Calculated properties

[harmonic transition-state theory on optB88-vdW//rev-vdW-DF2] surface reaction Pt(CH2)(CH3)(CO)2(a) → Pt(CH3)(CO)2(a) + CH2(a) over Si-terminated PtSi(011) (axes b < a < c) (remark: the same calculation in rev-vdW-DF2 missed its lab check on barriers): log10 of the forward rate coefficient in s⁻¹ at 200 °C = 7.1, log10 of the forward rate coefficient in s⁻¹ at 300 °C = 8.2, log10 of the forward rate coefficient in s⁻¹ at 400 °C = 9.0, log10 of the backward rate constant in site⁻¹ s⁻¹ at 300 °C and unit coverages = 10.8
[r2SCAN on r2SCAN+rVV10 geometries] hydroxylated MgO(111) surface with 13.1 bridging OH groups per nm², O atom (in ClMoO2; bonded to Mo; accepting an H bond from O; one of 2 alike) of the adsorbed product of the step O-H* + MoO2Cl2 → O-MoO2Cl* + HCl, adsorbate coverage of 1.09 per nm² (remark: the product may have lower forms; less sure, as electrons probably drifted into a level that the hole pulls down): Bader charge on O in the core-hole state, including the charge of the hole = -0.55 e, core-hole-induced increase in the adsorbate's Bader electron count (overestimates CT) = 0.35
[ωB97M-V/SMD//B3LYP-D4] aqueous-phase rupture of the Si–O linkage by H3PO4 in SiF3-OAs(OH)2 (a cluster mimicking oxide doped with arsenic), 3 added explicit waters, c(etchant) = 1 mol/L, along the associative path (remark: this method missed its lab check): ΔG(TS4) vs. separated reactants (Si–O cleavage, 25 °C) = 45.2 kJ mol⁻¹, Gibbs energy ΔG of the post-reactive complex relative to the reactants at infinite separation (25 °C) = 29.0 kJ mol⁻¹
[RPBE-D3//r2SCAN+rVV10] H2S adsorbed on bare bixbyite Y2O3(111), coverage 0.52 per nm², reacted: split into SH (on Y) and H (on O), 1 S-H bond opened (remark: not checked against measurements; other products may be lower): ΔE_ads, reactive, from the gas phase (exothermic < 0) = -2.28 eV
[PBEsol] perovskite SrHfO3, (110) film at -2% biaxial strain, space group Pnma (remark: not checked against measurements): deformation energy vs. the unstressed lattice = 44.5 meV per formula unit, in-plane stress (σxx + σyy)/2 (tensile positive) = -6.0 GPa
[PBE0-D3(BJ)] gaseous P(NHtBu)3: P-N bond distance, center to ligand = 1.715 Å, intrinsic atomic orbital (IAO) charge of the central P atom = 0.91 e, q_Bader(P), central atom = 2.09 e
[scalar-relativistic Hartree-Fock] isolated neutral Cr–Sn atom pair, pair energy minus the sum of the isolated-atom energies, lowest state found (remark: not checked against measurements): interatomic potential at 2.2 Å = 1.070 eV, interatomic potential at 2.4 Å = 0.033 eV
[r2SCAN+rVV10] monoclinic (P21/c) ZrO2 with Sn on 3.12% of the cation sites and uncompensated vacancies on 1.56% of the O sites, stress-free, one quasi-random Zr31SnO63 cell (remark: not checked against measurements): bulk modulus (Voigt–Reuss–Hill average) = 155 GPa, Hill-averaged shear modulus = 89 GPa
[r2SCAN+rVV10] fluorinated (-111) surface of monoclinic HfO2 with 18.3 F atoms per nm², C atom (bonded to 3 H and N; one of 4 alike) of intact adsorbed SiMe2(NMe2)2, adsorbate coverage of 0.76 per nm² (remark: the surface is metastable, as it has a lower form; a bond of the surface opens): C-H bond distance = 1.09 Å, C-N bond distance = 1.49 Å, z − z(top heavy atom of the adsorbate-free surface) = 1.9 Å
[r2SCAN on rescaled PBEsol geometries] cubic CoAl (cobalt monoaluminide) in #221, free-standing (110) slab, 2.4 nm thick,, 12 monolayers (remark: not checked against measurements): energy ΔE above the bulk crystalline phase (T = 0 K) = 0.142 eV per atom, excess energy normalized by the nominal surface area at 0 K = 2.43 J/m^2
[HSE06 (relaxed in HSE06)] one added water molecule (whole or as two hydroxyls) in amorphous In-Ga oxide (In:Ga = 2:1), at a site beside a void where it rests at charge 0 as a whole molecule, with O bonded to In at 2.39 Å, Fermi level at the conduction band minimum, against water vapour (remark: a learned potential made the glass; not checked against measurements, and a related check on crystals missed; without dispersion; one site in one model): formation energy of the defect in the 0 charge state = -0.36 eV
[r2SCAN] amorphous In-Ga-Zn oxide (In:Ga:Zn = 2:1:1), H atom (neighbours Ga at 1.57 Å (which has 3 O), In at 2.00 Å (4 O); nearest O at 2.44 and 2.45 Å) at an O vacancy holding two H (charge 0; as two H on metals; the missing O was bonded to 1 In, 1 Ga and 2 Zn; nearest metals In at 1.9 Å, Ga at 2.0 Å, Zn at 2.1 Å, Zn at 2.2 Å and Zn at 3.6 Å) (remark: such values missed their lab check, which had only other elements; a learned potential made the glass): nuclear quadrupole coupling constant C_Q of ²H = 0.079 MHz, electric field gradient asymmetry parameter = 0.32
[PBEsol (partly with r2SCAN force constants) + T-matrix and Boltzmann transport] diamond cubic elemental silicon, N at an interstitial site, defect charge +1, concentration 1e20 cm⁻³, carrier-phonon scattering not included (remark: the same calculation in r2SCAN missed its lab check on dopants that give free carriers; from a small supercell, whose images affect the defect strongly; rough, as an atom is too loosely held to be harmonic): mean defect scattering rate of 1 THz phonons = 1.1 ns⁻¹, mean defect scattering rate of 1.5 THz phonons = 19 ns⁻¹, mean defect scattering rate of 2 THz phonons = 240 ns⁻¹, mean defect scattering rate of 3 THz phonons = 98 ns⁻¹, mean defect scattering rate of 4 THz phonons = 100 ns⁻¹, mean defect scattering rate of 6 THz phonons = 95 ns⁻¹
[r2SCAN+rVV10] MgCp2 adsorbed on β-Si3N4(0001) with 6.0 NH2 and 6.0 NH per nm², intact molecule, surface coverage 0.67 nm^-2 (remark: partly dissociated, with a bond stretched by over 18%): net atoms-in-molecules (Bader) charge on the adsorbate = 0.01 e, ΔE_vac on adsorption = 0.94 eV
[RPBE] tin at the Σ5 [001](210) symmetrical tilt grain boundary in fcc rhodium, 1.24 at/nm² of solute (remark: the same calculation in r2SCAN missed its lab check): min. E_seg, E(most stable segregation site) − E(most stable site in bulk Rh) = -0.59 eV
[PBE0-D3(BJ)] gaseous BiF3: Bi-F bond distance, center to ligand = 1.986 Å, intrinsic atomic orbital (IAO) charge of the central Bi atom = 1.79 e, q_Bader(Bi), central atom = 2.06 e
[ωB97M-V//ωB97X-D3(BJ)] H⁻ formation from gaseous VH2 by electron-induced ion-pair dissociation, leaving VH⁺ (remark: not checked against measurements): 0 K thermochemical threshold energy = 8.72 eV
[ωB97M-V/SMD//B3LYP-D4 with 12 explicit outer waters and a learned potential's vibrations] aqueous conversion of [Cu(C3H4N2)(H2O)3]⁺ (tetrahedral, singlet, ligand bound by 1 ring N, protonated at ring N) to [Cu(C3H4N2)(H2O)2]⁺ (trigonal planar, singlet, ligand bound by 1 ring N, protonated at ring N), balanced by liquid water; ligand, in any protonation state: pyrazole (remark: not checked against measurements; unsure by about 10 kJ/mol): ΔG° at 25 °C = 14.0 kJ mol⁻¹
[r2SCAN with HSE06 band edges + a polaron self-interaction correction] monoclinic zirconium(IV) oxide, H substituting for O, Wyckoff 4e, first shell of 3 Zr + 1 O, mean neighbour distance 2.21 Å, at the chemical-potential limit most favourable to the defect (H: -0.71 eV, O: -5.38 eV, zero = pure element) (remark: not checked against measurements): defect formation energy at the valence band maximum (q = 0) = 1.02 eV
[transition-state theory on rev-vdW-DF2//r2SCAN+rVV10] TiN(111) with a full monolayer of O at the next-layer N lattice sites and 1/3 ML H bonded to O, reaction SiMe2(NMe2)2 → SiC6H18N2(H)* (in which the surface's O-H bond parts, with what it took from the surface in brackets; SiMe2(NMe2)2 = bis(dimethylamino)dimethylsilane), 0.93 nm² periodic slab, gas held at 10 Pa (remark: this method missed its lab check on sticking probabilities; no saddle was found): log10(r_fwd / s⁻¹) per site at 250 °C, reverse reaction neglected = 4.3
[r2SCAN+rVV10] V_S near the interface of amorphous HfO2 deposited on monolayer WS2, 1.5 Å into the monolayer WS2 from interface 1, total charge 0, reaction: the S vacancy + H2 → 2 H on its cations (remark: one path at one site in one model; only H's modes are counted; not checked against measurements): ZPE correction to the forward barrier (H) = 0.014 eV, ΔZPE of the forward barrier for D = 0.010 eV, zero-point energy correction to the reverse barrier for hydrogen = -0.041 eV, zero-point contribution to the barrier of the back reaction with deuterium = -0.029 eV, zero-point energy contribution to ΔE of reaction, with hydrogen = 0.055 eV, change in reaction energy due to zero-point energy, deuterated = 0.039 eV
[one-shot HSE06 on r2SCAN+rVV10 orbitals and geometries] unsupported 2-cation-layer Hf0.5Zr0.5O2 (100) slab cleaved from the antipolar Pbca phase, Miller indices referred to a 10.0 × 5.2 × 5.1 Å cell, alternating Hf and Zr planes, clean surface (remark: this method missed its lab check; the k-mesh can miss a band edge): ionization energy (IE) from the bulk VBM to the mean vacuum level of the two faces = 8.15 eV
[r2SCAN] 4H-carborundum in #186, Mo substituting for C, 4H structure, neutral defect, molybdenum relaxed away from the hexagonal carbon site, resembling an interstitial-vacancy complex: molybdenum–silicon separation for the 4th closest Si in the combined coordination environment of Mo and its unrelaxed site = 2.67 Å, k_stretch(Mo–Si) for the 4th closest Si to Mo among those adjacent to it or to its initial site = 1.0 eV/Å²
[ωB97X-D3(BJ)] gaseous InMe3(OMe2)⁺, doublet, cation of: (dimethyl ether)trimethylindium: shortest centre–ligand In–C bond distance = 2.104 Å, largest In–C separation between centre and ligand = 2.614 Å, d(In–O) = 2.270 Å, C-In-C bond angle (min.) = 96 deg, widest C–In–C angle = 155 deg, narrowest C–In–O angle = 90 deg